bare amorphous InGaZnO4 substrate, surface O atom (bonded to Zn, and to Ta of the adsorbate; 0.3 Å below the adsorbate-free surface's top heavy atom) beside reacted Ta(NMe2)5 (split into C8H24N4Ta (on Ga and O) and C2H6N (on Ga)), coverage = 0.86/nm2
functional: HSE06 ΔSCF on r2SCAN+rVV10 geometries
remark: its lab check passed, but had no case like this; one small patch, and a learned potential made the glass; other products may be lower
EB(O 1s) (adsorbate-free surface E_vac = 0, calibrated to one experimental line): 535.63 eV
ΔBE(O 1s) vs. the substrate peak: -0.41 eV

vicinal 4H-SiC(000-1) surface with bilayer steps and H termination, reaction SiH2(g) + H* → SiH3* (insertion in a surface bond) at a surface Si atom at a step's edge, surface cell area 2.62 nm²
functional: rev-vdW-DF2//r2SCAN+rVV10
remark: not checked against measurements
activation energy with respect to the adsorbed reactant: 0.23 eV
reverse barrier: 1.54 eV

amorphous SiO2 with a surface OH density of 4.1 nm⁻², etch step (*O)2SiF2 + CF2(g) → (*O)SiF2-CF2-*O (CF2 inserting into the Si-O back bond; once the site has reacted with 1 HF), Si–F = 1.57/1.58 Å and Si–O = 1.59/1.61 Å for one Si of the site before scission of its 1.61 Å bond, 1.45 nm² supercell
functional: HSE06-D3(BJ)//r2SCAN+rVV10 with a CCSD(T) cluster correction
remark: not checked against measurements; one patch of a glass that a learned potential made; one site of one small amorphous model; the surface is metastable, as it has a lower form
energy of adsorption before reaction (negative = favourable): -0.34 eV
energy of reaction (infinitely separated reactants to product): -0.63 eV

the aqueous oxidation of the Ge-Si bond of Ge(SiH3)(OH)2-SiH3 (a cluster model of SiGe) by H2O2 with F⁻, 3 further explicit waters, etchant at 1 mol/L, its parts already together, multistep oxidation
functional: ωB97M-V/SMD//B3LYP-D4
remark: this method missed its lab check
Gibbs energy of the fourth transition state relative to the separated reactants (Ge-O forms, O-O breaks and 2 H transfers, 25 °C): 69.2 kJ/mol
relative free energy of the product complex (PC) at 25 °C, with the sum of the isolated reactants set to zero: -453.3 kJ/mol

the gas-phase reaction BH3 + HF → BH2F + H2
functional: ωB97M(2)//PBE0-D3(BJ)
remark: not checked against measurements; the barrier from the reactants' complex may be much higher
single-step enthalpy of the transition state relative to separated reactants at 298 K: 39.4 kJ/mol

gas-phase reaction HfCpCl3 + Si(OSiH3)3 → HfCpCl2 + SiCl(OSiH3)3, second reactant: a molecular model of an E′ centre, which is a threefold Si with an unpaired electron; surface modeled: silica
functional: PW6B95-D3(BJ)//ωB97X-D3(BJ)
remark: not checked against measurements; strong spin-orbit coupling is left out
enthalpy barrier at 298 K with respect to the free reactants on the doublet potential energy surface: -5.9 kJ/mol

substitutional Ti on one Si site 1.9 Å below the Si-terminated NbSi2(10-12) surface
functional: rev-vdW-DF2
vertical offset of Ti above the highest atoms of the clean substrate: -2.01 Å
off-center displacement of Ti: 0.19 Å
minimum Ti–Si interatomic distance: 2.62 Å
minimum Ti–Nb interatomic distance: 2.63 Å
QTAIM charge of Ti: 0.98 e
maximum atomic displacement d_max in the host: 0.14 Å

P21/c-phase HfO2 doped with yttrium (6.25% of cations), with oxygen vacancies on 1.56% of oxygen sites for charge compensation and on another 1.56% without compensation, fully relaxed Hf30Y2O62 supercell, one special quasi-random structure
functional: DFT (PBEsol)
remark: not checked against measurements
calculated bandgap (counting any defect levels): 1.56 eV